compound, case, functional, remark, result
gaseous NbF5(NMe3), name: pentafluoro(trimethylamine)niobium, ωB97X-D3(BJ), -, Hirshfeld atomic charge of Nb 1.02 e; lowest F Hirshfeld atomic charge -0.26 e; most positive F net atomic charge by Hirshfeld partitioning -0.23 e; Hirshfeld charge on the NMe3 ligand 0.23 e
gaseous NbCl4(OiPr)⁺, "doublet, cation of: tetrachloro(isopropoxo)niobium", ωB97X-D3(BJ), the ion is at best metastable, Hirshfeld atomic charge of Nb 0.84 e; lowest Cl Hirshfeld atomic charge -0.06 e; most positive Cl net atomic charge by Hirshfeld partitioning 0.04 e; sum of Hirshfeld atomic charges over the isopropoxido ligand 0.19 e; Hirshfeld spin population on the Nb atom 0.01; lowest spin population on an individual chlorine atom from Hirshfeld analysis 0.00